DFT results

Compound  Case  Functional  E_vac − E_CBM [eV]
anti-K2NiF4-type Ba4Bi2O (0 0 1)  top layer Ba, then Bi, from the bulk band edges  r2SCAN+rVV10  2.7